DFT results

optB88-vdW run on MnCu14Ge (space group P4/mmm, tetragonal) finished: electronic density of states near the Fermi level (within about 0.4 eV) = 0.389 states/eV per atom, electron spin polarization in an energy window around EF = -19.30 %, highest spin magnetic moment among all atomic sites = 3.580 μB
hybrid DFT (HSE06) run on HfCr6P4 (space group P-6m2, hexagonal) finished: electronic density of states near the Fermi level (within about 0.4 eV) = 0.617 states/eV per atom, Voigt–Reuss–Hill shear modulus = 70.64 GPa, polycrystalline Young's modulus (Hill) = 193.7 GPa, single-crystal elastic constant C11 = 330.1 GPa, single-crystal elastic constant C12 = 262.6 GPa, single-crystal elastic constant C13 = 181.4 GPa
HSE03 run on Pb7Bi3O2 (space group I4/mmm, tetragonal) (remark: doubtful) finished: electronic density of states near the Fermi level (within about 0.4 eV) = 0.297 states/eV per atom
DFT (r2SCAN) run on Pb3TaTi2O9 (space group P-3m1, trigonal) finished: electronic density of states near the Fermi level (within about 0.4 eV) = 0.248 states/eV per atom
DFT (LDA) run on C4N5S3 (space group P-1, triclinic), (100)-plane biaxial strain: +1% finished: electronic density of states near the Fermi level (within about 0.4 eV) = 0.183 states/eV per atom
DFT-PBEsol run on PdPt3Si4 (space group P-1) finished: electronic density of states near the Fermi level (within about 0.4 eV) = 0.245 states/eV per atom, configurational energy (Pm ordering taken as zero) = -2.309 meV per atom
DFT (r2SCAN) run on ZrIrCuAl (space group P42/mmc) finished: electronic density of states near the Fermi level (within about 0.4 eV) = 0.447 states/eV per atom, configurational energy (F-43m ordering taken as zero) = 88.07 meV per atom
GFN1-xTB (tight binding) run on ZrNb2MoS8 (space group P3m1, trigonal) (remark: doubtful: it relaxed to a cell whose proportions differ from the given one's by over 8%) finished: electronic density of states near the Fermi level (within about 0.4 eV) = 0.648 states/eV per atom
DFT-PBEsol run on BaIrAlO6 (space group P312, trigonal) finished: electronic density of states near the Fermi level (within about 0.4 eV) = 0.647 states/eV per atom
SOGGA run on Ni3Ag6InSb (space group Cm, monoclinic), under uniaxial strain of -0.5% in the [010] direction finished: electronic density of states near the Fermi level (within about 0.4 eV) = 0.538 states/eV per atom
DFT (r2SCAN) run on Sc4SiSe2S (space group Pmmm, orthorhombic) finished: electronic density of states near the Fermi level (within about 0.4 eV) = 0.401 states/eV per atom, configurational energy (I4/mmm ordering taken as zero) = 15.36 meV per atom
r²SCAN+D3(BJ) run on Hf2NbSnS8 (space group P2/m, monoclinic) finished: electronic density of states near the Fermi level (within about 0.4 eV) = 0.264 states/eV per atom, Voigt–Reuss–Hill shear modulus = 26.32 GPa, polycrystalline Young's modulus (Hill) = 64.43 GPa, Poisson's ratio (Hill) = 0.224
AM05 run on AuSe (space group C2/c, monoclinic) finished: electronic density of states near the Fermi level (within about 0.4 eV) = 0.283 states/eV per atom
DFT (r2SCAN) run on Nb2Mn2FeAl (space group Cmcm) finished: electronic density of states near the Fermi level (within about 0.4 eV) = 0.770 states/eV per atom, electron spin polarization in an energy window around EF = 28.30 %, highest spin magnetic moment among all atomic sites = 1.787 μB
rMS-RPBEl run on MnFe4Pt3Pd4 (space group Pmmm, orthorhombic), in the MnFe4Pt3Ni4 lattice finished: electronic density of states near the Fermi level (within about 0.4 eV) = 0.714 states/eV per atom, electron spin polarization in an energy window around EF = -39.00 %, highest spin magnetic moment among all atomic sites = 3.684 μB
TM run on Zr4Co7Ge6 (space group Im-3m, cubic) finished: electronic density of states near the Fermi level (within about 0.4 eV) = 0.560 states/eV per atom
DFT-PBEsol run on Zr3TaNb8 (space group R3m), +1% biaxial strain in the (10-10) plane, other dimensions held finished: electronic density of states near the Fermi level (within about 0.4 eV) = 1.467 states/eV per atom, energy difference ΔE with respect to the unstrained lattice = 4.098 meV per atom, average of the two in-plane principal stresses (tension taken as positive) = 3.245 GPa
hybrid DFT (HSE06) run on TaNb2Cu2Al7 (space group Cm, monoclinic) finished: electronic density of states near the Fermi level (within about 0.4 eV) = 0.383 states/eV per atom
hybrid DFT (HSE06) run on HfMo3Se2Te6 (space group P3m1, trigonal) finished: electronic density of states near the Fermi level (within about 0.4 eV) = 0.130 states/eV per atom
DFT (r2SCAN) run on UCoAl4 (space group P-62m), +3% uniaxial strain along [0001] (remark: doubtful) finished: electronic density of states near the Fermi level (within about 0.4 eV) = 0.605 states/eV per atom, electron spin polarization in an energy window around EF = 29.78 %, highest spin magnetic moment among all atomic sites = 2.022 μB, energy difference ΔE with respect to the unstrained lattice = 7.588 meV per atom, stress along the uniaxial loading direction (positive for tension) = 4.984 GPa
TM run on ordered W1.5Mo0.5CuAl5 (space group P4/mmm, tetragonal), (001)-plane biaxial strain: +1% (remark: doubtful: the average over energy may be far from the value at the Fermi level itself, and can even change the other way) finished: electronic density of states near the Fermi level (within about 0.4 eV) = 0.169 states/eV per atom
HSE06+D3(BJ) run on NbMoWReSe8 (space group Pmm2, orthorhombic) finished: electronic density of states near the Fermi level (within about 0.4 eV) = 0.275 states/eV per atom
hybrid DFT (HSE06) run on MgCd2Sc6Pb3 (space group C2/m, monoclinic) finished: electronic density of states near the Fermi level (within about 0.4 eV) = 0.723 states/eV per atom
hybrid DFT (HSE06) run on BaFeCoP2 (space group C2) finished: electronic density of states near the Fermi level (within about 0.4 eV) = 0.286 states/eV per atom